Simulation summary

GeSi2 (space group No. 12), Cu_i^{0}, 36-atom cell, Ge-rich | RPBE (remark: doubtful: it includes the strain energy of another functional's geometry) | defect formation energy: 1.64 eV
CoAl2 (space group No. 139) | PBE | bulk modulus: 142 GPa
ZrPtSe4, 2D sheet | HSE06 | electron affinity: 4.59 eV
Sc3GaN4 (space group No. 139), (100) facet, 6.7 Å film | LDA (remark: doubtful: it includes the strain energy of another functional's geometry) | surface energy: 1.41 J/m2
LiMgPt4 (space group No. 174), Mg_Li^{0}, 36-atom cell, from the pure elements | PET-OMAD-S (machine-learned potential) | defect formation energy: -0.26 eV
hcp nickel, (0001) facet, 18.1 Å film | LDA (remark: doubtful: it includes the strain energy of another functional's geometry) | surface energy: 2.43 J/m2; vs experimental value: Ni (Fm-3m): mean surface energy 1.94 J/m² (at melting point, in vacuum, zero creep)
Al2Ru (space group No. 225), (111) facet, 13.3 Å film | PET-MAD-S 1.6 (machine-learned potential) | surface energy: 1.15 J/m2
FeSb2 (iron diantimonide), (001) slab, about 8 Å thick, with Co for the outermost Fe | AM05 | density of states within about 0.2 eV of the Fermi level: 1.026 states/eV per atom | spin polarisation near the Fermi level: -35.04 % | largest spin moment on one atom: 1.482 μB
zinc-blende SiSn, (110) facet, 10.7 Å film, hydrogen-capped | PBE+D2 | electron affinity: 3.62 eV
galena (lead sulfide) (space group No. 225), (110) facet, 8.3 Å film | PBEsol | mean distance to the nearest neighbour: 2.732 Å | distance between the film's outermost nuclei: 6.268 Å | shortest distance between two atoms: 2.727 Å
Cd2HgCl6, neutral Cd vacancy in a sheet, 27-atom cell | HSE06@PBE | computed widest gap near the Fermi level: 3.343 eV | computed gap between filled and empty levels: 0.860 eV | net spin moment of the cell: 1.998 μB | largest spin moment on one atom: 0.145 μB
CsRbAu2Se2, (010) slab, about 11 Å thick (on the ordered crystal's own axes), with Ag for the outermost Rb | RPBE | electron affinity: 3.36 eV
NbSn2Se6 (space group No. 12), 2D sheet, 1 layer | LDA | work function: 5.68 eV
GeSi3 (space group No. 31), V_Ge^{0}, under +1.5% of biaxial strain in the (001) plane, 32-atom cell, Si-rich | LAK (remark: doubtful: it includes the strain energy of another functional's geometry) | defect formation energy: 4.63 eV
In2PAs (space group No. 115) | HSEsol | computed band gap: 0.52 eV
SiGe2N4 (space group No. 11), (010) facet, 6.0 Å film | HSE06@PBE | computed band gap: 2.67 eV